Simulation summary

monoclinic CoZr2Si2 [C2/m], pair: Co Si by PET-OMATPES scaled to r2SCAN, in a cluster expansion on structures that the potential relaxed and DFT didn't → degree of antisite disorder at T = 1000 K from an ML-potential cluster expansion rescaled to DFT 0.0 %, ordering energy from an MLIP-based cluster expansion, scaled to DFT 246 meV atom⁻¹
hexagonal Ga2Fe6B [P-62m], pair: Fe Ga by PET-OMATPES scaled to r2SCAN, in a cluster expansion on structures that the potential relaxed and DFT didn't → degree of antisite disorder at T = 1000 K from an ML-potential cluster expansion rescaled to DFT 0.0 %, ordering energy from an MLIP-based cluster expansion, scaled to DFT 203 meV atom⁻¹